{"compound": "YPt4", "space_group": "Imma", "method": "DFT (r2SCAN)", "L* value": 81, "a* (CIELAB colour)": 1, "CIE 1976 b* coordinate": 2, "CIELAB chroma C*": 3}
{"compound": "ScNiZn2", "space_group": "F-43m", "method": "DFT (r2SCAN)", "L* value": 77, "a* (CIELAB colour)": 8, "CIE 1976 b* coordinate": 15, "CIELAB chroma C*": 17}
{"compound": "CaYAu5Ga2", "space_group": "P4/mmm", "method": "DFT (r2SCAN)", "L* value": 83, "a* (CIELAB colour)": 0.00, "CIE 1976 b* coordinate": 0.00, "CIELAB chroma C*": 0.00}
{"compound": "SrCa2Mg", "space_group": "P4mm", "method": "DFT (r2SCAN)", "L* value": 83, "a* (CIELAB colour)": 4, "CIE 1976 b* coordinate": 9, "CIELAB chroma C*": 10}
{"compound": "Sr3Rh4Sb4", "space_group": "Immm", "method": "DFT (r2SCAN)", "L* value": 74, "a* (CIELAB colour)": 3, "CIE 1976 b* coordinate": 5, "CIELAB chroma C*": 6}
{"compound": "LaPt5Si2", "space_group": "Immm", "method": "DFT (r2SCAN)", "L* value": 77, "a* (CIELAB colour)": 2, "CIE 1976 b* coordinate": 2, "CIELAB chroma C*": 3}
{"compound": "ErPdP", "space_group": "Pnma", "method": "DFT (r2SCAN)", "L* value": 73, "a* (CIELAB colour)": 0.00, "CIE 1976 b* coordinate": 1, "CIELAB chroma C*": 1}
{"compound": "TiPd3Sn", "space_group": "Cmcm", "method": "DFT (r2SCAN)", "L* value": 76, "a* (CIELAB colour)": 2, "CIE 1976 b* coordinate": -2, "CIELAB chroma C*": 3}
{"compound": "Rh4CuGa3", "space_group": "R-3m", "method": "DFT (r2SCAN)", "L* value": 76, "a* (CIELAB colour)": 0.00, "CIE 1976 b* coordinate": -2, "CIELAB chroma C*": 2}
{"compound": "LaYAgZn", "space_group": "F-43m", "method": "DFT (r2SCAN)", "L* value": 74, "a* (CIELAB colour)": 7, "CIE 1976 b* coordinate": -4, "CIELAB chroma C*": 8}
{"compound": "Ba2Zn3SnGe4", "space_group": "P-4m2", "method": "DFT (r2SCAN)", "L* value": 79, "a* (CIELAB colour)": 1, "CIE 1976 b* coordinate": -2, "CIELAB chroma C*": 2}
{"compound": "TbCo2Ge2", "space_group": "I4/mmm", "method": "DFT (r2SCAN)", "L* value": 71, "a* (CIELAB colour)": 2, "CIE 1976 b* coordinate": 0.00, "CIELAB chroma C*": 2}
{"compound": "TbPdGe2", "space_group": "Immm", "method": "DFT (r2SCAN)", "L* value": 77, "a* (CIELAB colour)": 2, "CIE 1976 b* coordinate": 2, "CIELAB chroma C*": 3}
{"compound": "Hf3Ti2Sb3", "space_group": "P63/mcm", "method": "DFT (r2SCAN)", "L* value": 76, "a* (CIELAB colour)": -1, "CIE 1976 b* coordinate": 3, "CIELAB chroma C*": 4}
{"compound": "BaPd2As2", "space_group": "P21/m", "method": "DFT (r2SCAN)", "L* value": 73, "a* (CIELAB colour)": 4, "CIE 1976 b* coordinate": 29, "CIELAB chroma C*": 29}
{"compound": "CaScAs", "space_group": "I4/mmm", "method": "DFT (r2SCAN)", "L* value": 58, "a* (CIELAB colour)": 1, "CIE 1976 b* coordinate": -14, "CIELAB chroma C*": 14}
{"compound": "Sr2Pt3ZnAl4", "space_group": "P-4m2", "method": "DFT (r2SCAN)", "L* value": 85, "a* (CIELAB colour)": -2, "CIE 1976 b* coordinate": 3, "CIELAB chroma C*": 4}
{"compound": "CaMoNiP2", "space_group": "I-4m2", "method": "DFT (r2SCAN)", "L* value": 75, "a* (CIELAB colour)": -9, "CIE 1976 b* coordinate": 11, "CIELAB chroma C*": 14}
{"compound": "HfNiPd", "space_group": "Amm2", "method": "DFT (r2SCAN)", "L* value": 75, "a* (CIELAB colour)": -1, "CIE 1976 b* coordinate": 2, "CIELAB chroma C*": 2}
{"compound": "La3Ni2Rh2Ge4", "space_group": "Immm", "method": "DFT (r2SCAN)", "L* value": 74, "a* (CIELAB colour)": -1, "CIE 1976 b* coordinate": 2, "CIELAB chroma C*": 2}
{"compound": "La2Ru2Zn3", "space_group": "C2/m", "method": "DFT (r2SCAN)", "L* value": 77, "a* (CIELAB colour)": 1, "CIE 1976 b* coordinate": 0.00, "CIELAB chroma C*": 1}
{"compound": "CePr3Pm2N6", "space_group": "C2/m", "method": "DFT (r2SCAN)", "L* value": 59, "a* (CIELAB colour)": -3, "CIE 1976 b* coordinate": -2, "CIELAB chroma C*": 4}
{"compound": "Ba3Ru2Sn7", "space_group": "Cmmm", "method": "DFT (r2SCAN)", "L* value": 74, "a* (CIELAB colour)": 1, "CIE 1976 b* coordinate": 2, "CIELAB chroma C*": 2}
{"compound": "β-polonium", "method": "r²SCAN+rVV10", "L* value": 99, "a* (CIELAB colour)": 0.00, "CIE 1976 b* coordinate": 0.00, "CIELAB chroma C*": 0.00}
{"compound": "ordered ZrIn0.75Al0.25", "space_group": "P4/mmm", "method": "DFT (r2SCAN)", "L* value": 74, "a* (CIELAB colour)": 2, "CIE 1976 b* coordinate": 1, "CIELAB chroma C*": 2}
{"compound": "HfTi5N6", "space_group": "C2/m", "method": "DFT (r2SCAN)", "L* value": 89, "a* (CIELAB colour)": -7, "CIE 1976 b* coordinate": 50, "CIELAB chroma C*": 50}
{"compound": "Cu6InGe", "space_group": "Pmm2", "method": "DFT (r2SCAN)", "L* value": 77, "a* (CIELAB colour)": 2, "CIE 1976 b* coordinate": -7, "CIELAB chroma C*": 7}
{"compound": "ordered AgTe0.5Se0.5", "space_group": "Cm", "method": "r²SCAN+rVV10", "L* value": 62, "a* (CIELAB colour)": 1, "CIE 1976 b* coordinate": -4, "CIELAB chroma C*": 4}
{"compound": "YAg2GeSe4", "space_group": "Cm", "method": "DFT (r2SCAN)", "L* value": 62, "a* (CIELAB colour)": -3, "CIE 1976 b* coordinate": -8, "CIELAB chroma C*": 9}
{"compound": "Rh5SnAs", "space_group": "P4/mmm", "method": "DFT (r2SCAN)", "L* value": 83, "a* (CIELAB colour)": -3, "CIE 1976 b* coordinate": 1, "CIELAB chroma C*": 3}
{"compound": "LuNiOsSi2", "space_group": "I-4m2", "method": "DFT (r2SCAN)", "L* value": 78, "a* (CIELAB colour)": -2, "CIE 1976 b* coordinate": 15, "CIELAB chroma C*": 15}
{"compound": "NbFeP", "space_group": "Pnma", "method": "DFT (r2SCAN)", "L* value": 80, "a* (CIELAB colour)": 0.00, "CIE 1976 b* coordinate": 4, "CIELAB chroma C*": 4}